compound, case, theory, remark, result
"oxygen vacancy containing a single hydrogen atom, amorphous InGaZnO4, 270 K/ps cooling", "3-site average, local environment 2 In + 2 Zn", HSE06 hybrid DFT, "a learned potential made the glass; not checked against measurements; leaves out levels buried in the valence band; some of its traps are shallow in r2SCAN, and may ionise in a larger cell", "occupied defect-state KS energy minus CBM energy, charge -1 -1.26 eV"
O-vacancy defect in an a-In-Zn-O film composition of In:Zn = 2:1 (atomic), mean across sites, DD-PBE0, "a learned potential made the glass; may be too deep; leaves out levels buried in the valence band, so may be too shallow; some of its traps are shallow in r2SCAN, and may ionise in a larger cell", "occupied defect-state KS energy minus CBM energy, charge 0 -1.41 eV"